First-principles data

compound, space group, system, functional, remark, result, experiment
CaScMg7Sn, "Cmcm, #63", -, DFT (r2SCAN), -, volumetric mass density 2.55 g/cm3; E_compound − E_competing phases 33 meV atom⁻¹; cohesive energy Ec 2.32 eV atom⁻¹; electronic density of states at the Fermi level N(EF) 0.43 per eV per atom, -
Li2SrLaMgScN4, "P2_1, #4", -, DFT (r2SCAN), -, formation energy from the elements -1.13 eV atom⁻¹, -
Sr3PtTi2O9, C2/m, -, hybrid DFT (HSE06), -, "theoretical smallest direct band-gap energy Eg,dir 3.43 eV", -
Y7HfN8, "Fm-3m, #225", -, DFT (r2SCAN), -, shear modulus G 138 GPa; Young's modulus E 332 GPa, -
HgHfO3, "Pnma, #62", -, DFT (PBEsol), -, average volume per atom 12.7 A^3/atom, -
CaLu2ZrSeS5, "Cm, #8", -, an optimally tuned hybrid (PBE-based), -, tuned short-range exact-exchange mixing parameter 31.2 %; spread of the WF selected for tuning 2.27 Å², -
WZ AlAs, -, -, hybrid DFT (HSE06), -, theoretical band gap Eg 2.40 eV, "AlAs (zinc blende, F-43m): band gap 2.15 eV (300 K, indirect)"
Sr3Pd4H12, "P4/mmm, #123", -, DFT (r2SCAN), -, shear modulus G 43 GPa; Young's modulus E 109 GPa, -
Ba3Y4O9, "R3, #146", -, DFT (r2SCAN), -, average volume per atom 17.0 A^3/atom, -
Be4ThN4, "I4/mcm, #140", -, SCAN, -, total magnetic moment per atom 0.00 Bohr magnetons per atom, -
YCoAl, "Imma, #74", "neutral vacancy on the Y sublattice, yttrium chemical potential at its upper limit", DFT (r2SCAN), -, formation energy E_f 1.43 eV, -
Ca2SbI, "R-3m, #166", -, hybrid DFT (HSE06), -, "theoretical smallest direct band-gap energy Eg,dir 2.16 eV; theoretical band gap with SOC 1.53 eV", -
K3LaIrO6, "R-3c, #167", -, r2SCANh, -, average volume per atom 16.9 A^3/atom, -
SrPb4Bi5Cu5O10Se5, "P4/n, #85", -, r2SCAN+rVV10, -, volumetric mass density 8.71 g/cm3; E_compound − E_competing phases 52 meV atom⁻¹, -
MoB(410) slab, "Pnma, #62", slab: large, DFT (r2SCAN), -, meta-GGA (r2SCAN) adsorption energy for *F -0.69 eV, -
NbPt3, "I4/mmm, #139", -, r2SCAN+rVV10, -, shear modulus G 118 GPa; Young's modulus E 310 GPa, -
YRhMoO6, "Pna2_1, #33", -, hybrid DFT (HSE06), -, "theoretical smallest direct band-gap energy Eg,dir 1.97 eV", -
ordered Sn0.75Ge0.25Te, "R3m, #160", -, r2SCAN+rVV10, -, incompressibility 37 GPa, -
NbGa2, "Fddd, #70", -, DFT (r2SCAN), -, formation energy from the elements -0.17 eV atom⁻¹, -
LaBeB5, "P4mm, #99", -, DFT (r2SCAN), -, average volume per atom 11.1 A^3/atom, -
NdYB2N4(01-12) slab, "R32, #155", -, DFT (r2SCAN), 4f levels left out, valence band maximum below the vacuum level 3.18 eV, -
Ag2W5S12, "P2, #3", -, r2SCAN+rVV10, -, formation energy from the elements -0.67 eV atom⁻¹, -
BaHg3ZnTe5, "P2_13, #198", -, DFT (r2SCAN), -, formation energy from the elements -0.62 eV atom⁻¹, -
Re4IrN, P-6m2, -, DFT (r2SCAN), -, volumetric mass density 20.33 g/cm3; E_compound − E_competing phases 32 meV atom⁻¹; cohesive energy Ec 7.17 eV atom⁻¹; electronic density of states at the Fermi level N(EF) 0.43 per eV per atom, -